Simulation summary

pristine TiN(100), C atom (in CH3O; bonded to 3 H and O) of the adsorbed product of the step MeOH → OMe* + H* (MeOH dissociates at a bond to H), 0.86 nm⁻² coverage by r2SCAN ΔSCF on r2SCAN+rVV10 geometries (remark: not checked against measurements; the program warned about the relaxation's electronic state; the product may have lower forms) -> initial-state part of the C 1s shift (relative to C bonded to 3 H and O in gaseous MeOH, after adding the adsorbate-free surface's work function) -0.54 eV